Computed values

crystal & symmetry & system & functional & remark & result & observed \\
\hline
Mg5S3Se2 & Cm & +1.2% biaxial strain in the (001) plane & HSE06 & - & calculated smallest direct gap 3.874 eV & - \\
In4GaSb5 & R3m & - & PBEsol & - & volume 33.4 Å³ per atom & - \\
Mg3Ir2RuIn3 & P-62m & - & r2SCAN & - & formation energy -0.15 eV per atom & - \\
β-Si3N4 & - & under +3.38% shear between [0001] and [11-20] & HSE06 & - & calculated band gap 5.79 eV & unstrained Si3N4 (amorphous): band gap 5.0 eV (approximate value) \\
Rb2Sc2F4Br3Cl & I4mm & -1.5% biaxial strain parallel to (001) & r2SCAN & - & volume 24.2 Å³ per atom & - \\
TiNbGe2As2 & P4mm & - & BEEF-vdW & - & formation energy -0.45 eV per atom & - \\
InAl7N5AsP2 & Pm & - & TM & - & energy of mixing from InAl7N5P3 and InAl7N5As3 in the Pm structure -4.475 meV/atom & - \\
GeSb2S4 & R-3m & -2% biaxial strain parallel to (0001) & rVV10 & - & energy relative to the unstrained cell 6.598 meV/atom; mean in-plane stress, positive in tension -2.255 GPa & - \\
HgZn3SeTe3 & R3m & in the unit cell of HgZn3STe3 & PBEsol & - & lowest optical phonon at the zone centre (negative if imaginary) 19.10 cm⁻¹ & - \\
La2IrPd & Amm2 & - & OFR2 & doubtful: it includes the strain energy of another functional's geometry & formation energy -0.81 eV per atom & - \\
NaScSeTe & I212121 & - & SCAN+rVV10 & doubtful: it includes the strain energy of another functional's geometry & formation energy -1.33 eV per atom & - \\
TiCrC2 & R3m & - & HSE06 & without LO-TO splitting & highest zone-center phonon 748 cm⁻¹ & - \\
MgO & Fm-3m & +4.5% shear strain between [001] and [110] & r2SCAN+D3(BJ) & - & static dielectric constant 9.4 & unstrained MgO (rocksalt, Fm-3m): static permittivity 9.83 (300 K) \\
SrAg2S2 & I41/amd & [110] axis strained uniaxially by -1% & PBEsol & without LO-TO splitting & highest zone-center phonon 349 cm⁻¹ & - \\
SrZnP & C2/m & - & r2SCAN & - & hole mass (harmonic mean over directions) 0.852 m_e & - \\
rhombohedral BaTiO3 & - & uniaxial ε_[1-100] = -2.4%, ε_⊥ = 0 & MGGAC & - & calculated smallest direct gap 2.987 eV & unstrained BaTiO3 (tetragonal, P4mm): smallest direct gap 3.05 eV (single crystal, 298 K, from k^2 extrapolation, optical absorption edge) \\